Computed values

## SSiZr (P4/nmm), substitutional Cl impurity at the S site (ClS), substitution level 1/8
PBE results
substitution energy E_sub: 0.86 eV

## B20 GeRh, substitutional As impurity at the Ge site (AsGe), substitution level 1/16
rev-vdW-DF2 results
remark: doubtful: it includes the strain energy of another functional's geometry
substitution energy E_sub: 0.61 eV

## ScAl3O6 (R3)
PBE results
CBM effective mass: 2.56 mₑ

## MgSSeZn (P3m1), (11-20) surface plane, film thickness 8.1 Å
LDA results
ionization potential: 6.20 eV

## C6Ta5Zr (P-3m1), neutral Zr vacancy (VZr), pure-element reservoirs, 48-atom supercell
SevenNet-l3i5 (machine-learned potential) results
defect formation enthalpy ΔHf: 5.42 eV

## BInP2 (R3m)
PBE results
lattice parameter a: 3.684 angstrom
cell parameter along the c axis: 18.94 angstrom
crystal density: 4.197 g/cm³
⟨dNN⟩: 2.137 angstrom
shortest interatomic contact: 1.942 angstrom

## W3MoN4 (P-6m2), O substituting for N (next to 6 W), 1 in 12
r²SCAN results
density of electronic states g(E) within roughly 0.4 eV on either side of the Fermi level: 0.453 states/eV per atom

## AgPt (P4/mmm)
PBEsol results
volume per atom: 15.7 Å3/atom

## SSeSi (I2_12_12_1)
PBEsol results
ΔEf: -0.53 eV/atom

## ordered PbGe2.5Si2.5 (P3m1)
PBEsol results
density of electronic states g(E) within roughly 0.4 eV on either side of the Fermi level: 0.119 states/eV per atom

## Al5As3GaP3 (P3m1)
PET-OMAD-S (machine-learned potential) results
stiffness matrix element C44: 34.60 GPa
Poisson's ratio (Voigt–Reuss–Hill average): 0.276
Vickers hardness HV from an empirical formula: 5.940 GPa

## FNSrZn (P4/nmm), (100) surface plane, film thickness 5.5 Å
PET-MAD-S 1.6 (machine-learned potential) results
E_surf: 0.88 J/m2